DFT results

Calculations on As2TeS2 (space group C2) with r²SCAN+rVV10 yield a net magnetic moment of 0.00 μB/atom. With r2SCAN, we obtain for Cu2GaAlS4 (space group I-4) a net magnetic moment of 0.00 μB/atom.